compound & case & theory & mean Bader charge on the bonded F neighbors before the kick [e] & mean Bader charge on the bonded Mg neighbors before the kick [e] & mean Bader charge on the bonded O neighbors before the kick [e] \\
\hline
initially clean MgO(100) in which O is replaced by 2 F, 0.7 per square nanometre & recoil ejection of MgF from the surface, kick along the outward surface normal applied to MgF as a unit, bridging ligands included, 4 Mg-O, 1 Mg-F and 1 F-Mg surface bonds, Mg 1.41 Å beneath the topmost atom, 1.41 nm² supercell, T = 0 K & r2SCAN & -0.92 & 1.70 & -1.66 \\